Calculations on O at the Σ9 (114)[1-10] symmetric tilt grain boundary in bcc Mo (one solute atom per 0.84 nm²) with r²SCAN (remark: this method missed its lab check) yield an energy change on moving the solute from an interstitial site in bulk Mo to the most stable segregation site of -2.42 eV.